Simulation summary

β-Si3N4(0001) with 6.0 NH2 and 6.0 NH per nm², C atom (in a molecule with no bond to the surface; bonded to 2 C and 2 Co) of intact adsorbed dicobalt hexacarbonyl tert-butylacetylene, coverage 0.67 per nm² by HSE06 ΔSCF on r2SCAN+rVV10 geometries (remark: not checked against measurements; less sure, as electrons probably drifted into a level that the hole pulls down) -> core-level C 1s binding-energy shift (relative to C bonded to 2 C and 2 Co in gaseous CCTBA) -0.94 eV
TiB2 (P6/mmm), Be on Ti's site by optB86b-vdW on r2SCAN geometries (remark: not checked against measurements; may not be converged with the cell's size) -> heat of solution of beryllium (references: bulk Be and bulk Ti) 4.28 eV
reaction Ni(CH2CHCH2)(Cp)* → Ni(cyclo[CCHCHCHCH])(CH2CHCH2)* + H* on Ni/Si-terminated NiSi(111) precovered with 2.6 H per nm², 1.16 nm² cell by RPBE//rev-vdW-DF2 (remark: the layer rearranges into a higher form than its reference, and a lower one may exist) -> transition-state destabilization relative to the clean surface, both energies referenced to the gas (positive = less stable) 0.27 eV
niobium phosphide (NbP) (I4_1md), unsupported (112) film with a thickness of 1.09 nm, made, 10 atomic layers, unlike faces with the top one Nb-terminated, with 3.4 Cl atoms/nm² adsorbed in an ordered layer on the top face by r2SCAN meta-GGA (remark: magnetic here, unlike the bulk, perhaps spuriously) -> geometry-optimised interlayer separation (layers 1 and 2 from the top) 0.195 angstrom, geometry-optimised interlayer separation (layers 2 and 3 from the top) 1.876 angstrom, geometry-optimised interlayer separation (layers 3 and 4 from the top) 0.395 angstrom
silicon (Si) (Fd-3m), substitutional Mo on the Si site at the 30° Shockley partial dislocation, Burgers vector 1/6⟨112⟩, line along ⟨110⟩, glide plane (111), core structure: glide set, with its core atoms paired along the line, one defect per 15.4 Å of line by r2SCAN meta-GGA (remark: this method missed its lab check) -> E_b to the dislocation (E_b > 0 attractive), E_F − E_VBM = 0.14 eV 0.55 eV, E_b to the dislocation (E_b > 0 attractive), E_F − E_VBM = 0.73 eV 0.70 eV
beta-gallium oxide, complex of an O vacancy defect and a Li atom occupying a Ga lattice site, charge 0, on the O site with 3 Ga at 1.84 to 1.94 Å and the Ga site with 4 O at 1.84 to 1.87 Å, atom: Ga with 5 O at 1.89 to 2.03 Å, 2.2 Å from the defect by r2SCAN meta-GGA -> ground-state q_Bader(Ga) 1.93 e, change in Ga Bader charge relative to the perfect crystal -0.07 e
reaction Hf(MeCp)(NH)* → Hf(MeCp)N* + H* on Hf/N-terminated HfN(100) by r2SCAN+rVV10//rev-vdW-DF2 (remark: this method puts whole depositions too far uphill) -> reaction energy for separately adsorbed reactants and products 0.35 eV
net process consuming one WCl5(g) and 5/6 (CH3)3CNH2(g) and producing 5/6 CH3CCH(g), 5/6 HCN(g) and 5 HCl(g) per atom of solid W deposited by RPBE//rev-vdW-DF2 (remark: this method missed its lab check, putting depositions too far uphill) -> electronic contribution to the reaction energy 4.57 eV, thermodynamic driving force as ΔG of reaction at 200 °C, each gas at 1 bar 0.66 eV, thermodynamic driving force as ΔG of reaction at 300 °C, each gas at 1 bar -0.02 eV, thermodynamic driving force as ΔG of reaction at 400 °C, each gas at 1 bar -0.70 eV